Computed values

Compound & Symmetry & System & Theory & Remark & Result \\
\hline
La2CrNiO6 & R-3 & - & r²SCAN+rVV10 & doubtful: it includes the strain energy of another functional's geometry & ΔE$_f$ -2.94 eV atom⁻¹ \\
tetragonal RhPd & P4/mmm, no. 123 & -3.6% uniaxial strain along [110], other dimensions held & PBEsol & - & DOS near E$_F$ (about ±0.2 eV) 1.723 states/eV per atom; mean magnitude of the group velocity on the Fermi surface 3.638 10⁵ m/s; strain-induced change in total energy 21.99 meV per atom; uniaxial stress (tension positive) -14.09 GPa \\